Simulation summary

crystal, space group, method, result
Ca₄PdIn₃, P4/mmm, r²SCAN, ε_2^inter(3 eV) 7.4; ε_2^inter(5 eV) 4.2
Ba2ZnAl2, Immm, r²SCAN, ε_2^inter(0.5 eV) 32; ε_2^inter(0.75 eV) 17; ε_2^inter(1 eV) 15; ε_2^inter(1.25 eV) 13; ε_2^inter(1.5 eV) 15; ε_2^inter(2 eV) 13
RuRh2Pd2, P-3m1, r²SCAN, ε_2^inter(0.5 eV) 193; ε_2^inter(0.75 eV) 124; ε_2^inter(1 eV) 96; ε_2^inter(1.25 eV) 70; ε_2^inter(1.5 eV) 46; ε_2^inter(2 eV) 27
La3Au4Al2, C2/m, r²SCAN, ε_2^inter(3 eV) 7.6; ε_2^inter(5 eV) 8.3
ThSe (thorium monoselenide), Pm3̄m, r²SCAN, ε_2^inter(0.5 eV) 30; ε_2^inter(0.75 eV) 23; ε_2^inter(1 eV) 20; ε_2^inter(1.25 eV) 25; ε_2^inter(1.5 eV) 18; ε_2^inter(2 eV) 9.5
La6CoRh2Ir, R3, r²SCAN, ε_2^inter(0.5 eV) 48; ε_2^inter(0.75 eV) 35; ε_2^inter(1 eV) 32; ε_2^inter(1.25 eV) 28; ε_2^inter(1.5 eV) 27; ε_2^inter(2 eV) 18
NbCoIrGa, I-4m2, r²SCAN, ε_2^inter(0.5 eV) 46; ε_2^inter(0.75 eV) 32; ε_2^inter(1 eV) 34; ε_2^inter(1.25 eV) 33; ε_2^inter(1.5 eV) 30; ε_2^inter(2 eV) 29
AuHfN, Pmmn, r²SCAN, ε_2^inter(3 eV) 7.6; ε_2^inter(5 eV) 7.9
Pd₃CdH, Pm3̄m, r²SCAN, ε_2^inter(0.5 eV) 13; ε_2^inter(0.75 eV) 20; ε_2^inter(1 eV) 21; ε_2^inter(1.25 eV) 18; ε_2^inter(1.5 eV) 20; ε_2^inter(2 eV) 17
Sr₂Rh₃Sb, P6₃/mmc, r²SCAN, ε_2^inter(0.5 eV) 58; ε_2^inter(0.75 eV) 45; ε_2^inter(1 eV) 44; ε_2^inter(1.25 eV) 28; ε_2^inter(1.5 eV) 20; ε_2^inter(2 eV) 16
BaNi₂Rh, R3̄m, r²SCAN, ε_2^inter(0.5 eV) 37; ε_2^inter(0.75 eV) 41; ε_2^inter(1 eV) 63; ε_2^inter(1.25 eV) 32; ε_2^inter(1.5 eV) 21; ε_2^inter(2 eV) 14
HfZr₅Al₂, Pbam, r²SCAN, ε_2^inter(3 eV) 14; ε_2^inter(5 eV) 5.9
Sc₆Si₂TeSe₃, C2/m, r²SCAN, ε_2^inter(3 eV) 8.8; ε_2^inter(5 eV) 8.1
V₆CN₃, R3, r²SCAN, ε_2^inter(0.5 eV) 88; ε_2^inter(0.75 eV) 73; ε_2^inter(1 eV) 50; ε_2^inter(1.25 eV) 36; ε_2^inter(1.5 eV) 31; ε_2^inter(2 eV) 24
YbCu3Mn4O12, Im-3, r2SCAN+U, ε_2^inter(3 eV) 5.6; ε_2^inter(5 eV) 6.1
La₂Rh₂Sn, P4/mbm, r²SCAN, ε_2^inter(3 eV) 15; ε_2^inter(5 eV) 8.6